Calculated properties

CCSD(T)//ωB97X-D3(BJ) gives the splitting of a free SiF3O molecule into neutral SiOF2 and F fragments (remark: not checked against measurements) a bond dissociation energy D_0 of 4.21 eV.
r²SCAN gives polar orthorhombic (Pca21) ZrO2 with La on 3.12% of the cation sites, Ga on 3.12% of the cation sites and compensating vacancies on 1.56% of the O sites (stress-free, one quasi-random Zr30LaGaO63 cell, lowest unconstrained path found for polarization reversal in 32 formula units) (remark: not checked against measurements) a polarisation switching barrier of 18.3 meV per formula unit.
transition-state theory on rev-vdW-DF2//r2SCAN+rVV10 gives the reaction MoCp2H2 → MoH2(C5H5)* + C5H5* (MoCp2H2 = bis(cyclopentadienyl)dihydridomolybdenum) at a full inhibitor layer of acetylacetone (enol) (bound by Hacac → C5H7O2* + ½ H2; 3.4 per nm²), less one molecule per cell, on bare TiN(100) (1.78 nm² cell, gas at 10 Pa) (remark: not checked against measurements; a structure isn't fully relaxed; from a constrained structure, not a true saddle; its electronic state is in doubt; with estimated vibrations) an Arrhenius activation energy referenced to the adsorbed state at 250 °C of 3.83 eV, a log10[k(250 °C)/s⁻¹] for the adsorbed precursor state reacting of -24.6 and a log10 of the fraction of impinging molecules that react at 250 °C of -38.5.
ωB97M-V/SMD//B3LYP-D4 with 12 explicit outer waters predicts that the aqueous equilibrium [Fe(C2O4)2(H2O)2]⁻ + C2O4²⁻ ⇌ [Fe(C2O4)3]³⁻ + 2 H2O (ligand, in any protonation state: oxalate) (remark: this method missed its lab check; the method's mean absolute error on like measurements is 1.8 log units) has a log K for binding at 25 °C of 4.7 and a ΔrG⦵(25 °C) of -26.9 kJ mol⁻¹.
r2SCAN-D4//ωB97X-D3(BJ) predicts that the electron-induced heterolytic cleavage CHF2CHF2 → CHF2CHF⁺ + F⁻ in the gas phase (parent molecule: 1,1,2,2-tetrafluoroethane) (remark: not checked against measurements) has a thermodynamic energy threshold E_thr at 0 K of 11.03 eV.
LAK on r2SCAN geometries gives a Ga atom (bonded to 4 O and 1 H; to 5 O without the defect; 1.85 Å from the defect) at an O vacancy holding two H (charge +2; as one H on metal and a hydroxyl; the missing O was bonded to 1 Ga and 3 Zn; nearest metals Ga at 1.9 Å, Zn at 1.9 Å, Zn at 2.1 Å, Zn at 2.8 Å and Zn at 3.3 Å) in amorphous gallium-zinc oxide (1:2 Ga:Zn) (remark: such values missed their lab check; a learned potential made the glass) a C_Q(⁷¹Ga) of 14.3 MHz.
HSE06 on r2SCAN geometries predicts that sodium interstitial in amorphous Ta2O5 (charge state +1, averaged over cells) (remark: not checked against measurements; a learned potential made the glass) has a migration energy barrier to a distance of 10 Å, referenced to the lowest site of 1.50 eV.
scalar-relativistic LDA predicts that the H–Te pair (neutral atoms, isolated) (lowest state found, impact parameter b = 0, vs. Ecm) (remark: not checked against measurements) has a minimum internuclear distance at a collision energy of 1 eV of 1.171 Å, a minimum internuclear distance at a collision energy of 3 eV of 1.107 Å, a minimum internuclear distance at a collision energy of 10 eV of 0.967 Å, a minimum internuclear distance at a collision energy of 30 eV of 0.776 Å, a minimum internuclear distance at a collision energy of 100 eV of 0.538 Å and a minimum internuclear distance at a collision energy of 300 eV of 0.3591 Å.
transition-state theory on optB88-vdW//r2SCAN+rVV10 gives HfCl4 adsorbed on dimerized Si(100)-(2×1) surface saturated with one Cl atom per dimer atom (10 Pa gas pressure, 1.18 nm² cell) (remark: not checked against measurements) a log10(equilibrium coverage) of the molecularly adsorbed species at 250 °C, as a fraction of sites and with reactions neglected of -8.8.
DD-PBE0 on HSE06 geometries gives a Va_As-N_As pair in gallium(III) arsenide (GaAs) (charge 0, spin 1/2, about C1 symmetry, nucleus: Ga with 4 As at 2.45 to 2.46 Å, 4.08 Å from the atom with the most spin) (remark: this charge is never the stable one; the isotropic part lacks core polarization) an isotropic hyperfine parameter a(⁶⁹Ga) of 77.4 MHz and an axial hyperfine coupling constant b of ⁶⁹Ga (with A∥ = a + 2b) of 4.80 MHz.
rev-vdW-DF2 gives BO surface species on a RuAl(100) slab with aluminum termination a sum of net atomic Bader charges over the adsorbate of -0.93 e, an adsorption-induced work function shift Δφ for a surface area of 1.07 nm² per adsorbate of 0.33 eV and a highest harmonic vibrational frequency of the adsorbate of 1443 cm^-1.
r²SCAN gives interstitial Ti in alpha-Si3N4 (space group P31c) (remark: this charge state isn't settled) a shortest Ti–N bond length, q = +3 of 2.22 Å, a shortest Ti–N bond length, q = +2 of 2.38 Å, a shortest Ti–N bond length, q = +1 of 2.42 Å, a shortest Ti–N bond length, q = 0 of 2.39 Å and a shortest Ti–N bond length, q = -3 of 2.23 Å.
r2SCAN on r2SCAN+rVV10 geometries predicts that a surface Ti atom (bonded to 7 Si, and to O of the adsorbate; level with the adsorbate-free surface's top heavy atom; one of 2 alike) beside reacted H2O2 (split into OH (on Ti) and OH (on Si and Ti)) on bare C54-phase TiSi2(001) (adsorbed at a surface density of 0.64 × 10¹⁴ per cm²) (remark: the thin slab distorts; the surface is metastable, as it has a lower form; other products may be lower) has a Bader charge on Ti in the ground state of 1.35 e, a Bader charge on Ti in the core-hole state, including the charge of the hole of 0.95 e and a max–min spread in initial-state Ti 2p3/2 chemical shifts among like atoms of 0.09 eV.
GGA-PBEsol predicts that the band of the rock of CH3 bonded to N (mixed with the antisymmetric N-C stretch of CH3 bonded to N; skeletal bend at Hf bonded to N and six O; the 3rd highest in wavenumber of 3 such; one mode per cell) at the reacting site after the step SiMe3(NMe2) → SiMe3* + NMe2* on clean monoclinic HfO2(-111) surface (1.3 nm² surface cell) (remark: not checked against measurements; the product may have lower forms; rough, from few k-points) has an IIR per cell (in-plane, x + y) of 15 km/mol.
binary-encounter-Bethe (BEB) theory on Hartree-Fock orbitals with an ωB97M-V threshold gives gaseous In(OMe)2 (name: dimethoxoindium) (remark: not checked against measurements) a maximum total electron-impact ionization cross section of 12.6 Å² and an electron energy at the peak of the ionisation cross section of 85 eV.
PBE0-D3(BJ)/SMD//B3LYP-D4 predicts that the aqueous cleavage of the Si-N bond of Si(OH)2-NH in the ring Si(OH)2NH(SiH2NH)2 (a cluster model of silicon nitride) by water (microsolvated by 3 additional waters, in pure water, direct adduct-free channel) (remark: this method missed its lab check; the change with temperature is unreliable; ωB97M-V's Si-N barriers are far below those from measured etch rates) has a per-bond log10 TST rate (rate in s⁻¹) in water alone at T = 80 °C of -2.3 and a per-bond log10 TST rate (rate in s⁻¹) in water alone at T = 160 °C of -1.1.